Simulation summary

With LAK on r²SCAN geometries, we obtain for an O atom (bonded to 3 In; 3.63 Å from the defect) at an O vacancy (charge +2; the missing O was bonded to 3 In and 1 Zn; nearest metals Zn at 1.8 Å, In at 2.5 Å, In at 2.7 Å, In at 2.7 Å and Zn at 3.0 Å) in a-InZnO (In:Zn = 1:1) (remark: such values missed their lab check; a learned potential made the glass; includes a lasting rearrangement of the glass) a quadrupole coupling C_Q of ¹⁷O of 5.48 MHz.

With LAK on r²SCAN geometries, we obtain for an O atom (bonded to 1 In, 2 Ga and 1 Zn; 3.35 Å from the defect) at an O vacancy (charge 0; the missing O was bonded to 2 Ga and 1 Zn; nearest metals Ga at 1.6 Å, Zn at 1.7 Å, Ga at 2.2 Å, Ga at 2.6 Å and In at 3.3 Å) in a-In–Ga–Zn–O with cation ratio In:Ga:Zn = 1:4:1 (remark: such values missed their lab check; a learned potential made the glass) a quadrupole coupling C_Q of ¹⁷O of -1.41 MHz.